Computed values

When BaPdSe2 (space group Cmcm, #63) is calculated with r²SCAN, the formation energy is -1.36 eV atom⁻¹.
We ran HSEsol on Mg6Pd5HfBr36 (space group P321, #150) and found that its formation energy is -0.95 eV atom⁻¹.
We ran r2SCAN+rVV10 on CuHg2AlTe4 (space group I-4) and found that its formation energy is -0.28 eV atom⁻¹.
We ran r2SCAN+rVV10 on Cs2KCa2F7 (space group I4/mmm) and found that its formation energy is -3.62 eV atom⁻¹.